{"compound": "hexagonal MoReP2Cl2", "space_group": "P-6m2", "method": "PBE+D3(BJ)", "remark": "without LO-TO splitting", "highest zone-center phonon [cm⁻¹]": 338}
{"compound": "monoclinic ScTaCl8", "space_group": "P2", "method": "PBE+D3(BJ)", "electron effective mass [electron masses]": 2.76}